Computed values

| formula | symmetry | case | functional | remark | isotropic ⁷Li hyperfine coupling a [MHz] | axial ⁷Li hyperfine coupling b (A∥ = a + 2b) [MHz] | quadrupole coupling eQVzz/h of ⁷Li [MHz] | net spin on the atom (in its Voronoi cell) [electrons] |
|---|---|---|---|---|---|---|---|---|
| AlN (aluminum nitride) | - | hydrogen–lithium defect pair (H$_{i}$–Li$_{Al}$), charge +1, spin 1, about Cs symmetry, nucleus: Li with 4 N at 1.90 to 2.16 Å, 1 H at 1.91 Å and 3 Al at 2.50 to 2.54 Å, part of the defect, 2.03 Å from the atom with the most spin | PBEsol on HSE06 geometries | the ground state is unsure | -1.76 | 1.65 | 0.20 | 0.066 |
| β-Ga2O3 | C2/m | Li on Ga's site next to a vacancy of O, charge +2, spin 1, on the Ga site with 4 O at a mean 1.84 Å and the O site with 3 Ga at a mean 1.91 Å, about Cs symmetry, nucleus: Li with 3 O at 1.76 to 1.84 Å, part of the defect, 1.84 Å from the atom with the most spin | DD-PBE0 on HSE06 geometries | - | -4.84 | 1.91 | -0.40 | -0.006 |